Simulation summary

[rVV10] W2S3Te (Imm2): average volume per atom = 20.8 Å³/atom
[PBEsol] Sc2ZnGeN4 (I-4, tetragonal), +1.6% (110) biaxial strain: static dielectric constant = 12.6
[PBEsol] RuAu3 (Pm-3m), on the lattice of RuPt3: DOS within ~0.2 eV of EF = 1.236 states/eV per atom, average band velocity magnitude at EF = 2.728 10⁵ m/s, isotropically averaged Drude plasma energy = 4.572 eV, bulk resistivity × MFP, directional mean = 8.806 10⁻¹⁶ Ω m²
[RS-DDH] Bi2O2S (Pnnm), +0.5% uniaxial strain along [001]: calculated band gap = 1.51 eV